DFT results

Br₂CaClPb₂Sb [P4/mmm] by rev-vdW-DF2 → volume 35.1 Å³/atom
Ag₃Al₂InY₆ [Immm], at the lattice parameters of Mg₃Y₆Al₂In by DFT-PBEsol (remark: without LO-TO splitting) → highest-frequency Γ mode without LO–TO splitting 226 cm-1
L12 NbRh₃, under biaxial strain of +3% in the (110) plane, other dimensions fixed by DFT-HSE06 → calculated bandgap energy 0.00 eV
Ag₂Al₅ [C2/m], at the lattice parameters of Co₂Al₅ by DFT-PBEsol → DOS within ~0.2 eV of E_F 0.305 states/eV per atom
TaMo5 [Cmmm] by DFT (LDA) → DOS within ~0.2 eV of E_F 0.522 states/eV per atom
Ag₂SSe₃Y₂ [Cm], under an applied pressure of 2 GPa by r2SCAN0 → calculated bandgap energy 3.53 eV
PdS₂V [P6̄m2] by DFT-PBEsol → length of lattice vector a 3.060 Å, lattice parameter c 7.489 Å, density 6.056 g/cm3, mean nearest-neighbour (NN) spacing 2.277 Å
CuInSn [P4/nmm] by DFT (LDA) → volume 20.5 Å³/atom
Ti3HfCN3 [P4mm] by DFT-r2SCAN → length of lattice vector a 3.072 Å, lattice parameter c 8.731 Å, density 7.578 g/cm3, mean nearest-neighbour (NN) spacing 2.104 Å
HgZn5Se2Te4 [P3m1] by Stillinger-Weber (force field) → modulus of rigidity (Hill average) 23.43 GPa, modulus of elasticity (Hill average) 62.10 GPa, elastic stiffness c11 90.40 GPa, elastic stiffness c12 44.96 GPa, elastic stiffness c13 41.01 GPa, elastic stiffness c33 97.62 GPa
PtS₃Se₃Sn₂ [P3m1], -1.2% uniaxial deformation along [0001] by HSE06+D3(BJ) → calculated smallest direct gap 1.987 eV, elastic strain energy 0.396 meV/atom, applied uniaxial stress (σ > 0 for tension) -0.426 GPa
CaF₄Pb [P4/mmm] by WC → m_h* (harmonic average over directions) 2.297 m0
half-Heusler BiErPd by PBEsol+SOC → magnetic moment 0.84 Bohr magnetons per atom
ZnV4GaC2 [P-6m2] by N12 → volume 11.6 Å³/atom
CdS₃TeZn₃ [P3m1], +1.5% uniaxial deformation along [11̄00], cell otherwise fixed by DFT-r2SCAN → calculated smallest direct gap 0.644 eV
AsBIn₃P₃ [Cm] by DFT-HSE06 → calculated smallest direct gap 0.710 eV
AuNiPb₂ [P3̄m1] by DFT-HSE06 → calculated bandgap energy 0.00 eV
Al₂AsGa₂P₃ [P3m1], at the lattice parameters of Ga₂Al₂P₃Sb by DFT-r2SCAN → lowest q = 0 optical phonon frequency ν_opt (minus sign if imaginary) 61.54 cm-1
As₂CoMnSr [F222] by SevenNet-0 (machine-learned potential) → modulus of rigidity (Hill average) 23.32 GPa, modulus of elasticity (Hill average) 62.07 GPa, largest normal-mode wavenumber at the simulation cell's Brillouin-zone center 245.1 cm-1, Poisson's ratio from the Hill-averaged bulk and shear moduli 0.331, isotropic aggregate V_P 3.877 km s⁻¹, transverse sound velocity v_t of the polycrystalline aggregate 1.948 km s⁻¹
ordered AgBr₀.₂I₀.₈ [I4/mmm] by DFT-r2SCAN (remark: without LO-TO splitting) → highest-frequency Γ mode without LO–TO splitting 120 cm-1
BaCaOTe [P6₃mc] by DFT (LDA) → heat of formation -2.25 eV/atom
InIr₂Sc₃ [P4/mmm] by DFT-PBEsol → electron-phonon resistivity at 300 K 19.9 uOhm cm
AlHfNiPt [F4̄3m] by SevenNet-l3i5 (machine-learned potential) → volume 15.6 Å³/atom
Al₂Ru [I4/mmm], -2.25% uniaxial deformation along [110] by DFT-r2SCAN → volume 13.6 Å³/atom